Formula  Case  Theory  Remark  O 1s core-level shift (CLS) from the mean O binding energy in the pristine film [eV]
amorphous InGaZnO4 (cooled at 270 K/ps)  O atom (of a hydroxyl; neighbours Zn at 1.94 Å (which has 4 O), Ga at 2.13 Å (5 O), In at 2.39 Å (6 O); H at 0.991 Å; 0.99 Å from the defect) at interstitial H (charge -1; as a hydroxyl; nearest metals Zn at 2.1 Å, Ga at 2.3 Å, Ga at 2.5 Å, In at 2.9 Å and In at 3.2 Å)  LAK ΔSCF on r²SCAN geometries  a learned potential made the glass; metals trap two of the electrons, and in HSE06 such forms are almost never as stable as charge +1; includes a lasting rearrangement of the glass; without the cell's charged background, about 0.2 eV higher per unit of positive charge  1.36